HSE06 gives Pd3Au4AgSn8 [P-3m1] a density of states within about 0.4 eV of the Fermi energy of 0.296 states/eV per atom.
PBEsol predicts that neutral H in an interstitial position in orthorhombic PdAu₁₄In intermetallic [#38] (32-atom host supercell) has a density of states within about 0.4 eV of the Fermi energy of 0.290 states/eV per atom.
r2SCAN predicts that tetragonal SrY₃Zn₄ intermetallic [#123] has a density of states within about 0.4 eV of the Fermi energy of 0.703 states/eV per atom.
PBEsol predicts that a La atom occupying a Ba lattice site in tetragonal BaZn₂GeSi [#107] (1 of 5 replaced) has a density of states within about 0.4 eV of the Fermi energy of 0.267 states/eV per atom.
PBEsol predicts that a Sc atom occupying a Ti lattice site in monoclinic titanium molybdenum germanide (TiMoGe₄) [#12] (1 of 6 replaced) has a density of states within about 0.4 eV of the Fermi energy of 0.398 states/eV per atom.
BEEF-vdW gives a neutral Pd vacancy in tetragonal Sc₃PdAg₂ intermetallic [#123] (24-atom host supercell) a density of states within about 0.4 eV of the Fermi energy of 1.041 states/eV per atom.
r2SCAN predicts that orthorhombic ScHfPt intermetallic [#62] has a density of states within about 0.4 eV of the Fermi energy of 0.629 states/eV per atom.
HSE06 predicts that a neutral Ga vacancy (5-fold site) in tetragonal Ba₂CuGa₃Al₄ intermetallic [#115] (30-atom host supercell) has a density of states within about 0.4 eV of the Fermi energy of 0.302 states/eV per atom.